DFT results

LiFeP2S6 (C2) / HSE / computed minimum vertical gap between the valence and conduction bands: 2.08 eV
CsFeO2 (P2_12_12_1) / r²SCAN+rVV10 / computed minimum vertical gap between the valence and conduction bands: 2.88 eV
Tl3La2Br12Cl3 (R32) / r²SCAN+rVV10 / computed minimum vertical gap between the valence and conduction bands: 2.51 eV
MgBeSiO4 (I-4) / GGA-PBE / computed minimum vertical gap between the valence and conduction bands: 5.35 eV
Sr2NbN3 (C2/c) / r²SCAN / computed minimum vertical gap between the valence and conduction bands: 2.77 eV
Cs2TlSbF6 (Fm-3m) / HSE / computed minimum vertical gap between the valence and conduction bands: 3.22 eV
brownmillerite Ca2Al2O5 / HSE / computed minimum vertical gap between the valence and conduction bands: 5.34 eV / theoretical density: 3.50 g/cc / E_compound − E_competing phases: 13 meV/atom; vs measured: density 3480 kg/m³ (orthorhombic, prepared at 2500 MPa, X-ray density)
LiSrSb (Pnma) / HSEsol / computed minimum vertical gap between the valence and conduction bands: 1.12 eV / computed band-gap energy (incl. SOC): 0.95 eV / theoretical density: 4.50 g/cc / E_compound − E_competing phases: -87 meV/atom
Au3Br2 (Cmcm) / HSE / computed minimum vertical gap between the valence and conduction bands: 2.45 eV
Si2H6Te (Pnn2) / r²SCAN+rVV10 / computed minimum vertical gap between the valence and conduction bands: 3.54 eV
NaReO4 (Cmcm) / GGA-PBE / computed minimum vertical gap between the valence and conduction bands: 4.41 eV
Ba2PuPoO6 (C2/m) / HSE / computed minimum vertical gap between the valence and conduction bands: 3.04 eV
NiMnO2 (R-3m) / HSE / computed minimum vertical gap between the valence and conduction bands: 3.74 eV
CsCu2VS4 (Pma2) / HSE / computed minimum vertical gap between the valence and conduction bands: 2.34 eV
LaFeH7 (R3m) / HSE / computed minimum vertical gap between the valence and conduction bands: 3.54 eV
ZnAl2S4 (Pc) / HSE / computed minimum vertical gap between the valence and conduction bands: 4.48 eV